First-principles data

- Zr8NO3 (#12), neutral carbon interstitial, 36-atom cell: rMS-RPBEl electronic density of states near the Fermi level (within about 0.4 eV) 0.413 states/eV per atom
- Zr3PtCu2Al3 (#157), neutral copper vacancy, 27-atom cell: HISS electronic density of states near the Fermi level (within about 0.4 eV) 0.425 states/eV per atom
- Ti3Ta4NbC4 (#156), neutral niobium vacancy, 48-atom cell: r2SCAN electronic density of states near the Fermi level (within about 0.4 eV) 0.621 states/eV per atom
- Ba2Au3Ga4Ge (#115), neutral gold vacancy (4-fold site), 30-atom cell: r2SCAN electronic density of states near the Fermi level (within about 0.4 eV) 0.441 states/eV per atom
- ZrTaMo2S8 (Pmm2), W substituting for Mo (site 1 of 2), 1 in 4: GFN1-xTB (tight binding) (remark: doubtful: it relaxed to a cell whose proportions differ from the given one's by over 8%) electronic density of states near the Fermi level (within about 0.4 eV) 0.585 states/eV per atom
- Rh3Cu (#187), neutral rhodium antisite on the copper site, 36-atom cell: HISS electronic density of states near the Fermi level (within about 0.4 eV) 0.902 states/eV per atom
- Sc6CoAg2 (#38): r2SCAN electronic density of states near the Fermi level (within about 0.4 eV) 1.324 states/eV per atom
- Y4Rh3Pd (P4/mmm): r2SCAN electronic density of states near the Fermi level (within about 0.4 eV) 0.493 states/eV per atom
- Mg2RhAl4Ge2 (#12), neutral rhodium self-interstitial, 36-atom cell: mBEEF electronic density of states near the Fermi level (within about 0.4 eV) 0.201 states/eV per atom
- 1T-PdSe2 (P-3m1): r2SCAN electronic density of states near the Fermi level (within about 0.4 eV) 0.370 states/eV per atom
- Ba2AuTe2F2 (#115), neutral fluorine vacancy (site 2 of 2), 28-atom cell: HSE12 electronic density of states near the Fermi level (within about 0.4 eV) 0.338 states/eV per atom
- YPt2Ni3 (#191): PBEsol electronic density of states near the Fermi level (within about 0.4 eV) 1.057 states/eV per atom
- Ta3Ti2V2C7 (#166), fluorine substitutional on carbon (next to 6 Ta), 14.3% F: r2SCAN-L electronic density of states near the Fermi level (within about 0.4 eV) 0.421 states/eV per atom
- Au4In3Sn3Sb2 (Cm), neutral Sb-on-Au antisite (next to 5 In and 3 Sb), 36-atom cell: r2SCAN+SOC electronic density of states near the Fermi level (within about 0.4 eV) 0.387 states/eV per atom
- Ta3AlC2 (P63/mmc), Mg substituting for Al, 12.5% Mg: r2SCAN electronic density of states near the Fermi level (within about 0.4 eV) 0.233 states/eV per atom
- Zr4S5SeTe2 (#6), bromine substitutional on sulfur (site 5 of 5), 1 in 15: rVV10 electronic density of states near the Fermi level (within about 0.4 eV) 0.320 states/eV per atom
- VMnIrNi (#47), neutral nickel vacancy, 32-atom cell: r2SCAN (remark: doubtful) electronic density of states near the Fermi level (within about 0.4 eV) 0.766 states/eV per atom, degree of spin polarisation around EF -39.58 %, net spin magnetization integrated over the cell 19.5 μB, maximum local spin moment 3.468 μB
- W3Mo13 (#38), neutral molybdenum vacancy (site 3 of 7), 32-atom cell: HSE06 (remark: doubtful) electronic density of states near the Fermi level (within about 0.4 eV) 0.439 states/eV per atom
- Zr4Ag (I4/mmm), neutral Zr-on-Ag antisite, 25-atom cell: r2SCAN+SOC electronic density of states near the Fermi level (within about 0.4 eV) 1.156 states/eV per atom
- Cu2Sb-type manganese aluminum germanide, nickel substitutional on germanium, 12.5% Ni: r2SCAN electronic density of states near the Fermi level (within about 0.4 eV) 0.387 states/eV per atom, degree of spin polarisation around EF -0.27 %, net spin magnetization integrated over the cell 18.34 μB, maximum local spin moment 2.523 μB
- Ta3NbV2C6 (#99), neutral carbon vacancy (next to 1 Nb and 5 Ta), 48-atom cell: LDA electronic density of states near the Fermi level (within about 0.4 eV) 0.455 states/eV per atom
- Sr2Ni4Ga3Sn (#21): r2SCAN+rVV10 electronic density of states near the Fermi level (within about 0.4 eV) 0.568 states/eV per atom
- Ag9Cu3Sn4 (Pm), neutral Ag vacancy (site 2 of 9), 32-atom cell: OFR2 (remark: doubtful: the k-mesh, or the interpolation on it, may be too coarse) electronic density of states near the Fermi level (within about 0.4 eV) 0.306 states/eV per atom
- ScTi2Co3 (P4/mmm): rVV10 electronic density of states near the Fermi level (within about 0.4 eV) 0.834 states/eV per atom, degree of spin polarisation around EF 23.27 %, maximum local spin moment 0.873 μB